Calculated properties

compound & system & theory & remark & result \\
\hline
amorphous InGaZnO$_4$ with an OH coverage of 6.9 nm⁻² & etch step HF(g) → F (on 1 Ga) + H (on 1 O) (HF splitting its H-F bond, starting over Ga and O), periodic surface cell, 1.16 nm² in area & transition-state theory on r²SCAN+rVV10 & not checked against measurements; one patch of a glass that a learned potential made; the surface is metastable, as it has a lower form & log10 of the surface reaction rate constant in s⁻¹ at 25 °C, from the adsorbed state 8.9; log10 of the surface reaction rate constant in s⁻¹ at 250 °C, from the adsorbed state 10.5; log10 of the surface reaction rate constant in s⁻¹ at 600 °C, from the adsorbed state 11.4 \\
fluorinated α-Al$_2$O$_3$ (0001) surface with an F coverage of 10.2 nm⁻² & ligand transfer F* + Al(CH3)3 → CH3* + AlF(CH3)2, which hands CH3 to a top Al atom (originally bonded to 2 O and 2 F), periodic surface cell, 1.37 nm² in area & transition-state theory on RPBE//r²SCAN+rVV10 & r2SCAN+rVV10 missed its lab check on barriers; a higher saddle may lie on the way; the products lie above the transition state; the saddle may be that of another motion; the starting site has a lower form & log10 of the surface reaction rate constant in s⁻¹ at 150 °C, from the adsorbed state 11.6; log10 of the surface reaction rate constant in s⁻¹ at 250 °C, from the adsorbed state 11.8; log10 of the surface reaction rate constant in s⁻¹ at 350 °C, from the adsorbed state 12.0 \\